Computed values

C2F2O4Xe [C2/m], (100) biaxial strain, ε = -3% | HSE12 | calculated min. direct gap: 5.361 eV
Pb3Cd2Se2Te3 [Immm] | OFR2 | calculated min. direct gap: 1.222 eV
C2H6N10S2 [P-1], at a pressure of 6 GPa | HSE06+D3(BJ) | calculated min. direct gap: 2.959 eV
O2Sr [I4/mmm], at a pressure of 9 GPa | HSE06 | calculated min. direct gap: 4.532 eV | hole eff. mass (directional harmonic avg.): 2.179 m_0